According to PBEsol (partly with r2SCAN force constants) + T-matrix and Boltzmann transport, B on Al's site in wurtzite AlN in P63mc (neutral, 1e20 defects/cm³) (remark: the same calculation in r2SCAN missed its lab check) has a mean inverse phonon lifetime at 2 THz from the defect mass difference alone of 0.045 ns⁻¹, a mean inverse phonon lifetime at 3 THz from the defect mass difference alone of 0.22 ns⁻¹, a mean inverse phonon lifetime at 4 THz from the defect mass difference alone of 0.69 ns⁻¹, a mean inverse phonon lifetime at 6 THz from the defect mass difference alone of 3.7 ns⁻¹, a mean inverse phonon lifetime at 8 THz from the defect mass difference alone of 21 ns⁻¹ and a mean inverse phonon lifetime at 12 THz from the defect mass difference alone of 70 ns⁻¹.
According to r2SCAN + T-matrix and Boltzmann transport, gallium-site phosphorus (PGa) in wurtzite GaN (charge +2, no free-carrier scattering, 1e20 defects/cm³) (remark: this method missed its lab check on dopants that give free carriers) has a mean inverse phonon lifetime at 1 THz from the defect mass difference alone of 0.014 ns⁻¹, a mean inverse phonon lifetime at 1.5 THz from the defect mass difference alone of 0.068 ns⁻¹, a mean inverse phonon lifetime at 2 THz from the defect mass difference alone of 0.21 ns⁻¹, a mean inverse phonon lifetime at 3 THz from the defect mass difference alone of 1.1 ns⁻¹, a mean inverse phonon lifetime at 4 THz from the defect mass difference alone of 4.0 ns⁻¹ and a mean inverse phonon lifetime at 6 THz from the defect mass difference alone of 32 ns⁻¹.
At the HSE06 (partly with r2SCAN force constants) + T-matrix and Boltzmann transport level, indium-site cobalt (CoIn) in ZnInGaO4 (zinc indium gallium oxide) in R3m (ordered model, neutral, 1e20 defects/cm³) (remark: the same calculation in r2SCAN missed its lab check; the real, disordered material conducts heat much less well) shows a mean inverse phonon lifetime at 0.5 THz from the defect mass difference alone of 0.0034 ns⁻¹, a mean inverse phonon lifetime at 1 THz from the defect mass difference alone of 0.051 ns⁻¹, a mean inverse phonon lifetime at 1.5 THz from the defect mass difference alone of 0.27 ns⁻¹, a mean inverse phonon lifetime at 2 THz from the defect mass difference alone of 0.71 ns⁻¹, a mean inverse phonon lifetime at 3 THz from the defect mass difference alone of 10 ns⁻¹ and a mean inverse phonon lifetime at 4 THz from the defect mass difference alone of 13 ns⁻¹.
At the HSE06 (partly with r2SCAN force constants) + T-matrix and Boltzmann transport level, carbon-site copper (CuC) in 4H-SiC (4H polytype, quasi-cubic (k) C site, charge +3, Cu relaxed off the site, no free-carrier scattering, 1e20 defects/cm³) (remark: the same calculation in r2SCAN missed its lab check on dopants that give free carriers; from a small supercell, whose images affect the defect strongly) shows a mean inverse phonon lifetime at 2 THz from the defect mass difference alone of 0.27 ns⁻¹, a mean inverse phonon lifetime at 3 THz from the defect mass difference alone of 1.7 ns⁻¹, a mean inverse phonon lifetime at 4 THz from the defect mass difference alone of 7.2 ns⁻¹, a mean inverse phonon lifetime at 6 THz from the defect mass difference alone of 110 ns⁻¹, a mean inverse phonon lifetime at 8 THz from the defect mass difference alone of 120 ns⁻¹ and a mean inverse phonon lifetime at 12 THz from the defect mass difference alone of 56 ns⁻¹.